First-principles data

gaseous SiH2Et (name: ethyldihydridosilicon) was studied in ωB97M-V without VV10//ωB97X-D3(BJ) (remark: not checked against measurements), where its mean static electronic polarizability equals 8.85 Å³.
Within transition-state theory on optB88-vdW//r2SCAN+rVV10, the reaction [C4H9S]* + RuO4 → [C4H9S]ORuO3* at a full inhibitor layer of butanethiol (bound by BuSH → C4H9S* + ½ H2; 5.6 per nm²) on bare TiN(100) (1.78 nm² cell, gas at 10 Pa) (remark: not checked against measurements; from a constrained structure, not a true saddle; other bonds change too; the reference layer relaxed to a lower form; the top may be a constrained point on the way into the layer; with estimated vibrations) is found to have a log10 of the net rate per site in s⁻¹, ignoring competing reactions (150 °C) of -7.8, a log10 of the net rate per site in s⁻¹, ignoring competing reactions (250 °C) of -6.2 and a log10 of the net rate per site in s⁻¹, ignoring competing reactions (350 °C) of -5.1.
the reactant complex of the gas-phase silylation RhCl(CO)2 + SiHCl3 → Rh(SiCl3)(CO)2 + HCl (singlet) was studied in PW6B95-D3(BJ)//ωB97X-D3(BJ) (remark: not checked against measurements), where its enthalpy at 298 K relative to the separated reactants equals -60.5 kJ/mol.
the ligand redistribution MoO2F2(g) + Zn(C2H5)2(g) → MoO2(C2H5)F(g) + Zn(C2H5)F(g) was studied in transition-state theory with Eckart tunneling on ωB97M-V//ωB97X-D3(BJ) (remark: not checked against measurements; a lower saddle may exist; overstated, as the saddle lies below the reactants), where its log10 of the rate constant in cm³ molecule⁻¹ s⁻¹ (100 °C, high-pressure limit) equals -14.7, its log10 of the rate constant in cm³ molecule⁻¹ s⁻¹ (200 °C, high-pressure limit) equals -14.8, its log10 of the rate constant in cm³ molecule⁻¹ s⁻¹ (300 °C, high-pressure limit) equals -14.9 and its log10 of the rate constant in cm³ molecule⁻¹ s⁻¹ (400 °C, high-pressure limit) equals -15.0.
The etch step (*Si)SiH2(OH) + H(g) → *Si• + SiH3(OH)(g) (H• breaking the last Si-Si back bond) on H-terminated Si(111) (one H per surface Si atom) (1.15 nm² surface cell) was studied in HSE06-D3(BJ)//r2SCAN+rVV10 with a ωB97M-V cluster correction (remark: not checked against measurements), where its reaction energy (from the separated reactants to the separated products) equals -0.91 eV.
the [RuF(H2O)5]²⁺ complex in water (octahedral, S = 1/2) was studied in B3LYP-D4/C-PCM with no outer waters, where its bond length from Ru to F equals 1.927 Å, its shortest bond length from Ru to water equals 2.039 Å and its longest bond length from Ru to water equals 2.094 Å.
The reaction MoO2Cl2 → MoO2Cl* + Cl* at a full inhibitor layer of butylphosphonic acid (bound by BuPO3H2 + OH* → PC4H10O3* + H2O; 3.3 per nm²), less one molecule per cell, on a-HfO2 with a surface OH coverage of 6.7 per nm² (1.19 nm² supercell, gas pressure 10 Pa) was studied in transition-state theory on HSE06-D3(BJ)//r2SCAN+rVV10 (remark: not checked against measurements; one patch of a glass that a learned potential made; the product can fall back, so it assumes a further step that takes 1 s; with estimated vibrations), where its log10 of the net rate per site in s⁻¹, ignoring competing reactions (250 °C) equals -1.6, its log10 of the net rate per site in s⁻¹, ignoring competing reactions (400 °C) equals -4.3 and its log10 of the net rate per site in s⁻¹, ignoring competing reactions (550 °C) equals -6.0.
Within PBEsol ΔSCF on r2SCAN+rVV10 geometries, a surface O atom (bonded to H and In, and to Al of the adsorbate; 0.4 Å above the adsorbate-free surface's top heavy atom) beside the adsorbed product of the step O-H* + AlMe3 → O-AlMe2* + CH4 on amorphous InGaZnO4 surface at a coverage of 6.9 OH per nm² (adsorption density 0.86 nm⁻²) (remark: its lab check passed, but had no case like this; one small patch, and a learned potential made the glass; the surface is metastable, as it has a lower form; the product may have lower forms) is found to have a core-level O 1s binding energy (from the vacuum level of the adsorbate-free surface, calibrated to one measured line) of 536.80 eV and a core-level O 1s binding-energy shift (relative to the substrate's own line) of 2.15 eV.
Within HSE06 on r2SCAN geometries, an O atom (neighbours Zn at 1.99 Å (which has 4 O), Zn at 2.00 Å (3 O), Zn at 2.01 Å (4 O), Zn at 2.15 Å (4 O); 2.68 Å from the defect) at an O vacancy (charge +1; the missing O was bonded to 4 Zn; nearest metals Zn at 1.8 Å, Zn at 2.1 Å, Zn at 2.3 Å, Zn at 2.6 Å and Zn at 3.6 Å) in amorphous In-Zn oxide (In:Zn = 1:5) (remark: not checked against measurements; a learned potential made the glass; it may ionize in a larger cell; this form is never the stable one in HSE06) is found to have an isotropic ¹⁷O hyperfine coupling of -48.9 MHz, a principal ¹⁷O hyperfine value (smallest in size) of -41.9 MHz, a principal ¹⁷O hyperfine value (middle in size) of -42.1 MHz and a principal ¹⁷O hyperfine value (largest in size) of -62.8 MHz.
A Ga atom (bonded to 4 O; 2.76 Å from the defect) at interstitial H (charge -1; as a hydroxyl; nearest metals Ga at 2.4 Å, Ga at 2.4 Å, Ga at 2.8 Å, Ga at 3.2 Å and Ga at 3.4 Å) in amorphous Ga2O3 was studied in r2SCAN (remark: such values missed their lab check; a learned potential made the glass; metals trap two of the electrons, and in HSE06 such forms are almost never as stable as charge +1; includes a lasting rearrangement of the glass), where its quadrupole coupling C_Q of ⁷¹Ga equals -7.1 MHz and its field-gradient asymmetry η equals 0.89.
Within r2SCAN, C on As's site next to a vacancy of As in zinc-blende GaAs [F-43m] (in its lowest form at each charge) (remark: the pair may not be bound) is found to have a relaxation volume (charge -2, Fermi level at the valence band top) of -48.7 Å³, a relaxation volume (charge -2, Fermi level at the conduction band bottom) of -84.2 Å³, a slope of the formation energy with tensile biaxial strain in the (001) plane (charge -2, Fermi level at the valence band top, minimum over orientations) of 156 meV/%, a slope of the formation energy with tensile biaxial strain in the (001) plane (charge -2, Fermi level at the valence band top, maximum over orientations) of 428 meV/%, a slope of the formation energy with tensile strain under uniaxial stress along [110] (charge -2, Fermi level at the valence band top, minimum over orientations) of 71 meV/% and a slope of the formation energy with tensile strain under uniaxial stress along [110] (charge -2, Fermi level at the valence band top, maximum over orientations) of 218 meV/%.
The reaction HfCl4 → HfCl3* + Cl* (dissociative adsorption) on InAs(110) surface, no adsorbates or surface termination groups (1.57 nm² surface cell) was studied in r2SCAN+rVV10, where its Bader charge of the reacting In atom at the transition state equals 1.02 e, its Bader charge of the reacting As atom at the transition state equals -1.05 e, its Bader charge of the reacting Hf atom at the transition state equals 2.25 e and its Bader charge of the reacting Cl atom at the transition state equals -0.66 e.